Calculated properties

We ran DFT-HSE06 on In1 O6 Y3 (R-3, rhombohedral) and found that its HSE06 Raman efficiency of the most intense line above 50 cm⁻¹ is 31.8 10⁻⁹ per cm and steradian, its total Raman scattering efficiency above 50 cm⁻¹ (HSE06, LO modes excluded) is 225.2 10⁻⁹ per cm and steradian, its HSE06 area fraction of the strongest peak in the Raman spectrum is 14 % and its HSE06 maximum zone-center phonon frequency without the non-analytical term correction is 620 1/cm.